DFT results

compound  system  method  remark  result
low-cristobalite SiO2 (101) facet terminated by single silanols at 4.9/nm²  C atom (bonded to H and 3 C; one of 3 alike) of intact adsorbed La(iPrCp)3, θ = 0.61 nm⁻²  r2SCAN+rVV10  -  C-H bond distance 1.10 angstrom; smallest bond length d(C–C) 1.51 angstrom; max. C-C bond distance 1.53 angstrom; vertical offset Δz from the highest non-H atom of the pre-adsorption surface 4.6 angstrom
clean Mo(110) surface  C atom (bonded to H, C and S, and to Mo of the surface) of intact adsorbed thiophene, θ = 0.89 nm⁻²  r2SCAN+rVV10  at best metastable, as a reacted form is lower  C-H bond distance 1.09 angstrom; internuclear distance of the carbon-carbon bond 1.47 angstrom; C-S bond distance 1.81 angstrom; adsorbate–surface C–Mo bond length 2.18 angstrom; vertical offset Δz from the highest non-H atom of the pre-adsorption surface 2.3 angstrom
hydroxylated monoclinic HfO2(-111) surface (2.3 terminal OH/nm², 2.3 bridging OH/nm²)  C atom (bonded to 3 H and C; 1.9 Å above the adsorbate-free surface's top heavy atom) of intact adsorbed ZnEt2, θ = 0.76 nm⁻²  r2SCAN+rVV10  -  C-H bond distance 1.09 angstrom; internuclear distance of the carbon-carbon bond 1.53 angstrom
amorphous Al2O3 with 7.2 OH per nm²  C atom (bonded to 3 H and C; one of 3 alike) of intact adsorbed tBuCOOH, coverage 0.90 per nm²  r2SCAN+rVV10  one small patch, and a learned potential made the glass; the surface is metastable, as it has a lower form  C-H bond distance 1.09 angstrom; internuclear distance of the carbon-carbon bond 1.54 angstrom; vertical offset Δz from the highest non-H atom of the pre-adsorption surface 2.3 angstrom
Ru(0001)-(2×2) with 0.25 ML of O in hcp sites  C atom (bonded to 2 H, C and Ru) of intact adsorbed (2,4-dimethylpentadienyl)(ethylcyclopentadienyl)ruthenium, θ = 0.99 nm⁻²  r2SCAN+rVV10  -  C-H bond distance 1.09 angstrom; internuclear distance of the carbon-carbon bond 1.42 angstrom; C-Ru bond distance 2.16 angstrom; vertical offset Δz from the highest non-H atom of the pre-adsorption surface 2.1 angstrom
p(2×2)-O/Ir(111) (0.25 ML, fcc hollow)  C atom (bonded to 2 H, C and S) of intact adsorbed EtSH, θ = 0.98 nm⁻²  r2SCAN+rVV10  -  C-H bond distance 1.09 angstrom; internuclear distance of the carbon-carbon bond 1.52 angstrom; C-S bond distance 1.83 angstrom; vertical offset Δz from the highest non-H atom of the pre-adsorption surface 2.0 angstrom